Crystal & Symmetry & System & Method & Result \\
\hline
ordered Ga0.5Al0.5N & P3m1 & - & HSE06@PBE & calculated minimum direct energy gap 4.101 eV \\
Cr2AuPb2 & I4_1/amd & - & PBE & largest local spin magnetic moment μ_spin 3.680 μ_B \\
Zr6FeTe2 & P-62m & (0001)-plane biaxial strain: -1.5% & PBE & out-of-plane strain ε⊥ for the (0001) orientation 1.403 % \\
InB2As3 & Fmm2 & - & rev-vdW-DF2 & density ρ 4.714 g/cm3; average nearest-neighbour interatomic distance 2.060 Å; cell length a 7.104 Å; b-axis lattice constant 11.20 Å; c-axis length 6.395 Å; average distance from the As site to its 2 nearest neighbors 1.983 Å \\